Crystal  Symmetry  Functional  Result  experimental value
LaLuSe3  Cmcm  r²SCAN+rVV10  calculated density 6.94 g/cm3; decomposition energy (negative if stable) -10 meV per atom; E$_{coh}$ 5.63 eV per atom  -
tetragonal Pb$_{3}$IBrF$_{4}$  I4mm  r²SCAN+rVV10  calculated density 7.70 g/cm3; decomposition energy (negative if stable) 13 meV per atom; E$_{coh}$ 3.80 eV per atom  -
rhombohedral TiTa$_{6}$W  R3m  linear response in PBEsol  EPC constant λ 0.90  -
Ca2Bi  I4/mmm  r²SCAN  calculated density 4.84 g/cm3; decomposition energy (negative if stable) -6 meV per atom; E$_{coh}$ 3.08 eV per atom  -
rock-salt AgBr  Fm-3m  HSE06+D3  calculated direct gap E$_{g}$^dir 3.93 eV; calculated density 6.72 g/cm3  density 6.473 g/cm³ (bromyrite, 298 K); AgBr (phase not stated): smallest direct gap 4.44 eV (4.2 K, exciton peak plus binding energy, optical absorption)
PaB12  Fm-3m  r²SCAN  total magnetic moment per atom 0.00 μB per atom  -
cubic Tl$_{3}$CuI$_{4}$  I-43m  r²SCAN  V/N 36.5 A^3/atom  -
perovskite-type rubidium niobate  Amm2  r²SCAN  electron band mass 0.75 m₀  -